Computed values

Mn3SSe2 (P-3m1, trigonal) by r2SCAN+rVV10 → density 5.24 g/cm³, energy above competing phases 30 meV/atom, cohesive energy 4.10 eV/atom
BaCoO4Pt (P4/mbm, tetragonal) by r2SCAN+U (remark: the magnetic order is undecided) → net moment 0.00 μB/atom
K2Se3Sn2 (P2_13, cubic) by HSE06 hybrid DFT → computed band gap 2.36 eV
Al2O4V (Imma, orthorhombic) by HSE06 hybrid DFT → volume 9.7 Å³/atom
CoTi2Zr (Cmcm, orthorhombic) by DFT (PBEsol) → computed band gap 0.00 eV
hexagonal FeInO3, (21-30) face by r2SCAN+U+rVV10 → surface energy 1.59 J/m2
MoO5Sc2 (P2_1/c, monoclinic) by HSE06 hybrid DFT → energy of formation -3.00 eV/atom
La3YO6 (C2/m), gap: HSE06, wavelength: 420, thickness: 500 by r2SCAN with independent particles and HSE06's gap, at long wavelengths → long-wave refractive index by independent particles 2.02, long-wave birefringence by independent particles 0.031
Ag4PtSe3 (R-3, rhombohedral) by r2SCAN+rVV10 → net moment 0.00 μB/atom
Sc6Rh8Ir8Ge7 (Fm-3m) by r2SCAN meta-GGA → density 11.60 g/cm³, energy above competing phases 86 meV/atom, cohesive energy 5.98 eV/atom, states at Fermi level 0.49 per eV per atom
FeCoAg2 (P4mm) by r2SCAN meta-GGA → density 9.57 g/cm³, energy above competing phases 30 meV/atom, cohesive energy 3.86 eV/atom
Mg2MoO5 (P-1, triclinic) by r2SCAN+U → computed band gap 2.93 eV
O5SnV2 (C2/c, monoclinic) by a test of r2SCAN+U's magnetic order (no splitting calculated) (remark: not an altermagnet) → mean altermagnetic splitting in HSE06 0.000 eV
Ni5Sr (P6/mmm, hexagonal) by r2SCAN meta-GGA → net moment 0.43 μB/atom
CoGeS4 (P1, triclinic) by r2SCAN+rVV10 (remark: the magnetic order is undecided) → largest atomic moment 2.04 μB, magnetisation 0.05 T, size of the spin polarisation at Fermi level 99 %, lead of parallel spins over the best other order -2 meV per magnetic atom
CaZrSe3 (P21/m) by r2SCAN meta-GGA → volume 27.9 Å³/atom
Sb2B4O8(C2O4) (P21/c) by r2SCAN+rVV10 → net moment 0.00 μB/atom
Cs2NaMoCl6 double perovskite (Fm-3m) by r2SCAN+U+rVV10 → density 3.56 g/cm³, energy above competing phases -31 meV/atom
MnFe6In4TiO18 (P21212), (100) surface by r2SCAN+U → ionization energy 5.21 eV
TeS7 (P212121) by r2SCAN+rVV10 → shear modulus 5 GPa, Young's modulus 13 GPa
KBa4Bi3O (I4/mcm) by r2SCAN+rVV10 → bulk modulus 27 GPa
S6Se2Ta4Ti (P6_3/mmc, hexagonal), double counting: fixed, bands: r2scan, kelvin: 600 by r2SCAN+DMFT at 600 K with a fixed double counting → magnetic ions' share of the states at the poorer edge of the gap by DMFT, taken as 0 if there is no gap or a wide band sets it 0.00 %
Si5O6N4H4 (I-4) by HSE06 hybrid DFT → computed least direct gap 5.60 eV
FeGaPo2 (P2/c, monoclinic) by r2SCAN meta-GGA → net moment 0.00 μB/atom